At the transition-state theory on optB88-vdW//r2SCAN+rVV10 level, the reaction [C4H7O2]* + MoCl5 → Cl* + [C4H7O2]MoCl4* at a full inhibitor layer of butanoic acid (bound by nPrCOOH → C4H7O2* + ½ H2; 5.6 per nm²) on bare TiN(100) (1.78 nm² cell, gas at 10 Pa) (remark: not checked against measurements; each molecule is taken to wait as the bound ion; from a constrained structure, not a true saddle; with estimated vibrations) shows a log10 of the reaction probability per impingement at T = 400 °C of -22.5.
At the rev-vdW-DF2//r2SCAN+rVV10 level, the reaction CoCp2 → C10H9Co* + H* (by C-H scission; CoCp2 = bis(cyclopentadienyl)cobalt) at a full inhibitor layer of (dimethylamino)trimethylsilane (bound by SiMe3(NMe2) → SiC5H14N* + ½ H2; 1.9 per nm²), less one molecule per cell, on clean ruthenium (0001) surface (1.57 nm² cell) (remark: not checked against measurements) shows a final-state energy with products adsorbed, relative to reactants at infinite separation of -1.87 eV.
At the transition-state theory on optB88-vdW//r2SCAN+rVV10 level, the reaction MoO2Cl2 → MoOCl2* + O* at a full inhibitor layer of aniline (bound by aniline → C6H6N* + H*; 2.7 per nm²) on bare NiSi(010) surface, indexed in Pnma with b as the shortest axis (1.13 nm² cell, gas at 10 Pa) (remark: not checked against measurements; the slab has a lower form; with estimated vibrations) shows an Arrhenius activation energy of the reaction from the adsorbed state at 400 °C of 1.12 eV, a log10 of the forward rate constant from the adsorbed state (s⁻¹) at 400 °C of 4.8, a log10 of the back-reaction rate constant in s⁻¹ at 400 °C of 10.6 and a log10 of the site-normalized forward reaction rate in s⁻¹ at 400 °C, treating the reaction as irreversible of 4.1.
At the transition-state theory on r2SCAN+rVV10 level, bis(ethylcyclopentadienyl)ruthenium adsorbed on a full inhibitor layer of (dimethylamino)trimethylsilane (bound by SiMe3(NMe2) + H* → SiC3H9* + C2H7N; 2.3 per nm²), less one molecule per cell, on hydroxylated rutile SnO2(110) (4.7 terminal and 4.7 bridging OH per nm²) (1.29 nm² cell) (remark: not checked against measurements; sensitive to the slab's thickness; with estimated vibrations) shows an Arrhenius activation energy of molecular desorption at 250 °C of 0.87 eV, a log₁₀ of the Arrhenius prefactor for desorption of the intact molecule, in s⁻¹, at 250 °C of 18.2, a log10(k_des/s⁻¹) for molecular desorption at 150 °C of 7.8, a log10(k_des/s⁻¹) for molecular desorption at 250 °C of 9.8 and a log10(k_des/s⁻¹) for molecular desorption at 350 °C of 11.2.
At the transition-state theory on optB88-vdW//r2SCAN+rVV10 level, the reaction [C4H9S]* + Ru(EtCp)2 → EtCp* + [C4H9S]Ru(EtCp) (Ru(EtCp)2 = bis(ethylcyclopentadienyl)ruthenium) at a full inhibitor layer of butanethiol (bound by BuSH → C4H9S* + ½ H2; 5.0 per nm²), less one molecule per cell, on Mo(110), with half a layer of O in threefold hollows (2×1) (1.82 nm² cell, gas at 10 Pa) (remark: not checked against measurements; a higher saddle may lie on the way; from a constrained structure, not a true saddle; the reference layer relaxed to a lower form; with estimated vibrations) shows a log10 of the forward rate constant from the adsorbed state (s⁻¹) at 250 °C of -19.0.
At the optB88-vdW//r2SCAN+rVV10 level, the reaction Si-H* + HfCp(NMe2)3 → Si-Hf(NMe2)3* + CpH (HfCp(NMe2)3 = (cyclopentadienyl)tris(dimethylamido)hafnium) on Si(110):H with one Si–H bond per top-layer atom (1.25 nm² cell) (remark: not checked against measurements; the gaseous product is hardly bound there) shows a final-state energy with products adsorbed, relative to reactants at infinite separation of 1.22 eV.
At the transition-state theory on rev-vdW-DF2//r2SCAN+rVV10 level, the reaction O-H* + LaCp3 → O-La(C5H5)2* + CpH (LaCp3 = tris(cyclopentadienyl)lanthanum) at a full inhibitor layer of aniline (bound by aniline + OH* → C6H6N* + H2O; 4.2 per nm²), less one molecule per cell, on non-crystalline HfO2 with 6.7 surface OH groups per square nanometer (1.19 nm² cell, gas at 10 Pa) (remark: not checked against measurements; a surface atom is drawn up, over an unknown barrier; an unconfirmed saddle; one patch of a glass that a learned potential made; with estimated vibrations) shows a base-10 logarithm of the per-site net rate in s⁻¹ at 150 °C, assuming no competing reactions of -14.2, a base-10 logarithm of the per-site net rate in s⁻¹ at 250 °C, assuming no competing reactions of -11.9 and a base-10 logarithm of the per-site net rate in s⁻¹ at 350 °C, assuming no competing reactions of -10.3.
At the optB88-vdW//r2SCAN+rVV10 level, (cyclopentadienyl)tris(dimethylamido)hafnium adsorbed on a full inhibitor layer of benzenethiol (bound by PhSH → C6H5S* + ½ H2; 2.0 per nm²), less one molecule per cell, on clean tungsten (110) surface (1.48 nm² cell) (remark: not checked against measurements) shows an energy of molecular adsorption, with negative values meaning bound of -1.93 eV.
At the transition-state theory on r2SCAN+rVV10 level, the reaction [C7H18NO2Si]* + Ru(tmm)(CO)3 → [C7H18NO2Si]Ru(tmm)(CO)2* + CO (Ru(tmm)(CO)3 = tricarbonyl(trimethylenemethane)ruthenium) at a full inhibitor layer of (3-aminopropyl)triethoxysilane (bound by APTES + H* → SiC7H18NO2* + C2H6O; 0.7 per nm²) on SiOCH, modeled as methylated amorphous SiO2 with 2.8 Si-CH3 and 1.4 OH per nm² (1.45 nm² cell, gas at 10 Pa) (remark: not checked against measurements; an unconfirmed saddle; one patch of a glass that a learned potential made; the slab may have a lower form; with estimated vibrations) shows a base-10 logarithm of the per-site net rate in s⁻¹ at 150 °C, assuming no competing reactions of -15.4, a base-10 logarithm of the per-site net rate in s⁻¹ at 250 °C, assuming no competing reactions of -12.6 and a base-10 logarithm of the per-site net rate in s⁻¹ at 350 °C, assuming no competing reactions of -10.6.
According to r2SCAN+rVV10, the reaction Ru(EtCp)2 → C14H17Ru* + H* (by C-H scission; Ru(EtCp)2 = bis(ethylcyclopentadienyl)ruthenium) at a full inhibitor layer of butanethiol (bound by BuSH → C4H9S* + ½ H2; 5.9 per nm²), less one molecule per cell, on bare Cu(100) (1.01 nm² cell) (remark: the reference layer relaxed to a lower form) has a reacting C-H distance at the transition state of 1.87 angstrom, a reacting H-Cu distance at the transition state of 1.46 angstrom and a reacting C-Cu distance at the transition state of 2.07 angstrom.
At the transition-state theory on rev-vdW-DF2//r2SCAN+rVV10 level, (dimethylamino)trimethylsilane adsorbed on bare β-Mo2N(001) (1.44 nm² cell) (remark: not checked against measurements; its electronic state is in doubt; r2SCAN+rVV10's magnetism here may be an artefact; the slab has a lower form) shows an Arrhenius activation energy of molecular desorption at 250 °C of 1.28 eV, a log10(k_des/s⁻¹) for molecular desorption at 150 °C of 4.4, a log10(k_des/s⁻¹) for molecular desorption at 250 °C of 7.4, a log10(k_des/s⁻¹) for molecular desorption at 350 °C of 9.3 and a log10(k_des/s⁻¹) for molecular desorption at 450 °C of 10.7.
According to optB88-vdW//r2SCAN+rVV10, the reaction N-H* + Hf(OtBu)4 → N-Hf(OtBu)3* + tBuOH (Hf(OtBu)4 = tetrakis(tert-butoxo)hafnium) on amorphous Si2N2O with 1.7 NH2, 3.4 OH and 3.4 NH per nm² (1.18 nm² cell) (remark: not checked against measurements; its edge-sharing tetrahedra may be unusually reactive; one patch of a glass that a learned potential made; the slab has a lower form) has a final-state energy with products adsorbed, relative to reactants at infinite separation of -1.39 eV, a ΔE_rxn (separated reactants → separated products) of -0.30 eV, an energy of the separated products relative to the separated reactants, with surface annealing of -0.48 eV and a reaction energy for desorption of the gaseous product of 1.09 eV.
At the transition-state theory on rev-vdW-DF2//r2SCAN+rVV10 level, the reaction Hf(NMe2)4 → C8H23HfN4* + H* (by C-H scission, on the surface's metal atoms; Hf(NMe2)4 = tetrakis(dimethylamido)hafnium) at a full inhibitor layer of bis(dimethylamino)dimethylsilane (bound by SiMe2(NMe2)2 → SiC4H12N* + C2H6N*; 1.3 per nm²), less one molecule per cell, on bare cubic TaN(100), distorted (1.54 nm² cell, gas at 10 Pa) (remark: not checked against measurements; its electronic state is in doubt; the ideal slab's distortion is peculiar to this cell; with estimated vibrations) shows an Arrhenius activation energy of the reaction from the adsorbed state at 250 °C of 0.22 eV, a log10 of the forward rate constant from the adsorbed state (s⁻¹) at 250 °C of 11.0, a log10 of the back-reaction rate constant in s⁻¹ at 250 °C of 6.8 and a log10 of the reaction probability per impingement at T = 250 °C of 0.0.
At the transition-state theory on rev-vdW-DF2//r2SCAN+rVV10 level, Mo(CO)6 adsorbed on 2×1-reconstructed Ge(100) with both atoms of each dimer terminated by one H apiece (1.28 nm² cell, gas at 10 Pa) (remark: not checked against measurements) shows a common logarithm of the fraction of sites occupied by the intact molecule at equilibrium at 250 °C, disregarding reactions of -10.1.
At the rev-vdW-DF2//r2SCAN+rVV10 level, tricarbonyl(trimethylenemethane)ruthenium adsorbed on a full inhibitor layer of aniline (bound by aniline + OH* → C6H6N* + H2O; 3.3 per nm²), less one molecule per cell, on hexagonal-phase La2O3(0001) hydroxylated to 10.0 OH groups/nm² (1.20 nm² cell) (remark: not checked against measurements; the slab has a lower form; the surface has many forms, and lower ones may exist) shows an energy of molecular adsorption, with negative values meaning bound of -0.64 eV.
At the transition-state theory on optB88-vdW//r2SCAN+rVV10 level, HfCl4 adsorbed on a full inhibitor layer of butanethiol (bound by BuSH + OH* → C4H9S* + H2O; 3.8 per nm²), less one molecule per cell, on native-oxide model for ruthenium consisting of a disordered RuO2 layer on Ru(0001) with 3.8 OH per square nanometre (1.57 nm² cell, gas at 10 Pa) (remark: not checked against measurements; its electronic state is in doubt; one patch of a glass that a learned potential made; the reference layer relaxed to a lower form; with estimated vibrations) shows a common logarithm of the fraction of sites occupied by the intact molecule at equilibrium at 250 °C, disregarding reactions of -0.4.